Computed values

r²SCAN run on crystalline Re3Al in contact with ZrO2, with 4.5 interfacial O atoms per nm² (remark: a learned potential made the glass; this method failed its lab check) finished: gate electrode EWF = 4.359 eV
r²SCAN run on Mg3Ta on amorphous SiO2 (remark: a learned potential made the glass) finished: gate electrode EWF = 3.282 eV, Φ_m,vac (separated metal slab) = 3.406 eV
r²SCAN run on crystalline W3Ru in contact with Al2O3 (remark: a learned potential made the glass; this method failed its lab check) finished: gate electrode EWF = 4.555 eV
r²SCAN run on Y3Tl in contact with SiO2 (remark: a learned potential made the glass) finished: gate electrode EWF = 3.260 eV, Φ_m,vac (separated metal slab) = 2.968 eV
r²SCAN run on Sr3Cd in contact with Al2O3 (remark: a learned potential made the glass; this method failed a lab check: effective work function on HfO₂) finished: gate electrode EWF = 3.213 eV
r²SCAN run on Ta3W in contact with Al2O3 (remark: a learned potential made the glass; this method failed a lab check: effective work function on HfO₂) finished: gate electrode EWF = 3.858 eV
r²SCAN run on crystalline Hf3Nb in contact with Al2O3, with 7 interfacial O atoms per nm² (remark: a learned potential made the glass; this method failed its lab check) finished: gate electrode EWF = 3.692 eV
r²SCAN run on V3Cr in contact with ZrO2 (remark: a learned potential made the glass; this method failed a lab check: effective work function on HfO₂) finished: gate electrode EWF = 3.907 eV
r²SCAN run on crystalline MoN in contact with HfO2, with 7 interfacial O atoms per nm² (remark: a learned potential made the glass; this method failed its lab check) finished: gate electrode EWF = 5.451 eV
r²SCAN run on AgTc in contact with HfO2 (remark: a learned potential made the glass; this method failed a lab check: effective work function on HfO₂) finished: gate electrode EWF = 4.018 eV
r²SCAN run on crystalline RuV on amorphous ZrO2 with 4.5 O/nm² between them (remark: a learned potential made the glass; this method failed its lab check) finished: gate electrode EWF = 4.291 eV
r²SCAN run on crystalline Ti3YN4 in contact with HfO2, with 7 interfacial O atoms per nm² (remark: a learned potential made the glass; this method failed its lab check) finished: gate electrode EWF = 5.231 eV
r²SCAN run on crystalline HfTi in contact with Al2O3, with 4.5 interfacial O atoms per nm² (remark: a learned potential made the glass; this method failed its lab check) finished: gate electrode EWF = 3.411 eV
r²SCAN run on MoNb in contact with SiO2 (remark: a learned potential made the glass) finished: gate electrode EWF = 3.928 eV, Φ_m,vac (separated metal slab) = 3.897 eV
r²SCAN run on IrPt on amorphous SiO2 (remark: a learned potential made the glass) finished: gate electrode EWF = 5.030 eV, Φ_m,vac (separated metal slab) = 5.366 eV, rigid work of separation = 0.358 J/m^2
r²SCAN run on crystalline V3W in contact with ZrO2, with 2 interfacial O atoms per nm² (remark: a learned potential made the glass; this method failed its lab check) finished: gate electrode EWF = 4.005 eV